First-principles data

La2 Pt1 Se1 in R-3m, #166 by r2SCAN → unit-cell edge length a 4.215 Å, unit-cell parameter c 22.35 Å, D_calc 7.994 g/cm3, average nearest-neighbor distance 3.020 Å, shortest interatomic distance 2.974 Å
La2Se2HF in P-6m2, Sc substituting for La (next to 3 H), 1 in 8 by r2SCAN → unit-cell edge length a 4.136 Å, unit-cell parameter c 8.108 Å, mean dopant–neighbour distance over the 3 closest atoms 2.119 Å, atomic volume change ΔΩ/Ω0 -2.688 %
S6 Sn2 Ti1, Sc atom occupying a Ti lattice site (ScTi) in a sheet, 1-in-4 replacement by r2SCAN → unit-cell edge length a 6.277 Å, geometric thickness (center to center of the outermost atoms) 2.955 Å, mean dopant–neighbour distance over the 6 closest atoms 2.602 Å, change in the in-plane area per atom 0.416 %
zinc-blende indium mononitride, Re atom occupying an In lattice site (ReIn), 1-in-16 replacement by r2SCAN → unit-cell edge length a 5.004 Å, mean dopant–neighbour distance over the 4 closest atoms 1.926 Å, atomic volume change ΔΩ/Ω0 0.283 %
RbNaMg2P2 in P4mm, Cs substituting for Rb, 1 in 8 by r2SCAN → unit-cell edge length a 4.373 Å, unit-cell parameter c 8.003 Å, mean dopant–neighbour distance over the 13 closest atoms 3.772 Å, atomic volume change ΔΩ/Ω0 1.242 %
Ca3 La1 Zn8 in P3, #143 by r2SCAN → unit-cell edge length a 5.605 Å, unit-cell parameter c 8.768 Å
S6 Se4 Sn3 Ti2 in P3m1, #156, Bi atom occupying a Se lattice site (BiSe) (site 1 of 4), 1-in-12 replacement by r²SCAN+D3(BJ) → unit-cell edge length a 3.615 Å, unit-cell parameter c 30.49 Å, atomic volume change ΔΩ/Ω0 1.091 %
ilmenite-type magnesium metagermanate in R-3, #148, As atom occupying a Ge lattice site (AsGe), 1-in-8 replacement by HSE06 → unit-cell edge length a 4.961 Å, unit-cell parameter c 13.76 Å, mean dopant–neighbour distance over the 6 closest atoms 1.980 Å, atomic volume change ΔΩ/Ω0 1.159 %
Al1 In2 O6 V1 in R3, #146, Co atom occupying a vanadium lattice site (Co_V), 1-in-4 replacement by r2SCAN → unit-cell edge length a 5.215 Å, unit-cell parameter c 13.68 Å, mean dopant–neighbour distance over the 6 closest atoms 2.119 Å, atomic volume change ΔΩ/Ω0 -0.015 %
chalcopyrite AgInS2 in I-42d, Rh substituting for Ag, 12.5% Rh by r2SCAN → unit-cell edge length a 5.885 Å, unit-cell parameter c 11.26 Å, mean dopant–neighbour distance over the 4 closest atoms 2.395 Å, atomic volume change ΔΩ/Ω0 -0.991 %
La1 O4 Sr1 in C2/m, #12 by PBEsol → unit-cell edge length a 14.50 Å, b 4.038 Å, unit-cell parameter c 6.927 Å, D_calc 5.122 g/cm3, average nearest-neighbor distance 2.015 Å, angle between the a and c axes of the conventional cell 111.7 °
GaAl2N3 in P4/nmm, O substituting for N (next to 5 Al and 1 Ga), 1 in 24 by r2SCAN → unit-cell edge length a 2.894 Å, unit-cell parameter c 12.56 Å, mean dopant–neighbour distance over the 6 closest atoms 2.134 Å, atomic volume change ΔΩ/Ω0 1.507 %
HfZrGe2 in Pmc21, Pb substituting for Ge (next to 2 Ge, 4 Hf and 3 Zr), 1 in 16 by r2SCAN → unit-cell edge length a 3.946 Å, b 5.402 Å, unit-cell parameter c 7.076 Å, mean dopant–neighbour distance over the 9 closest atoms 2.907 Å, atomic volume change ΔΩ/Ω0 2.043 %
Li1 Na1 O4 Se1 in I-4, #82, N atom occupying an O lattice site (NO), 6.25% N-doped by HSE06 → unit-cell edge length a 5.253 Å, unit-cell parameter c 7.728 Å, d_avg (doped site to nearest atom) 1.738 Å, atomic volume change ΔΩ/Ω0 1.247 %
rhombohedral LaCuO3, Ra atom occupying a La lattice site (RaLa), 25% Ra-doped by r2SCAN → unit-cell edge length a 5.528 Å, unit-cell parameter c 13.32 Å, mean dopant–neighbour distance over the 9 closest atoms 2.799 Å, atomic volume change ΔΩ/Ω0 2.628 %
Ge2 Si1 in P31m, #157 by r2SCAN → unit-cell edge length a 6.818 Å, unit-cell parameter c 6.493 Å
InTe (indium(II) telluride), isolated sheet by r2SCAN → unit-cell edge length a 4.346 Å, geometric thickness (center to center of the outermost atoms) 5.520 Å
Hf1 S6 Zr2 in R-3, #148 by HSE06+D3 → unit-cell edge length a 6.315 Å, unit-cell parameter c 18.05 Å, D_calc 4.423 g/cm3, average nearest-neighbor distance 2.538 Å, mean interlayer spacing ⟨d⟩ 6.015 Å
C4 Hf1 Nb2 V1 in I4/mmm, #139 by r2SCAN → unit-cell edge length a 4.465 Å, unit-cell parameter c 8.855 Å, D_calc 8.715 g/cm3, average nearest-neighbor distance 2.202 Å, shortest interatomic distance 2.175 Å
Ca3 O1 Si1 in Imma, #74, P atom occupying a Si lattice site (PSi), 1-in-8 replacement by r2SCAN → unit-cell edge length a 6.622 Å, b 9.361 Å, unit-cell parameter c 6.650 Å, mean dopant–neighbour distance over the 12 closest atoms 3.341 Å, atomic volume change ΔΩ/Ω0 -0.632 %
Mo1 Nb1 Se4 in R3m, #160 by r²SCAN+D3(BJ) → unit-cell edge length a 3.383 Å, unit-cell parameter c 38.27 Å
Ga2 In1 P1 Sb2 in P3m1, #156 by r2SCAN → unit-cell edge length a 4.263 Å, unit-cell parameter c 21.29 Å
InSn in P-6m2, Ga substituting for In, 1 in 18 by r2SCAN (remark: doubtful: the k-mesh, or the interpolation on it, may be too coarse) → unit-cell edge length a 3.254 Å, unit-cell parameter c 5.792 Å
KGa3 in F222, Ge substituting for Ga (6-fold site), 1 in 18 by r2SCAN → unit-cell edge length a 8.743 Å, b 8.874 Å, unit-cell parameter c 14.76 Å, mean dopant–neighbour distance over the 6 closest atoms 2.711 Å, atomic volume change ΔΩ/Ω0 0.068 %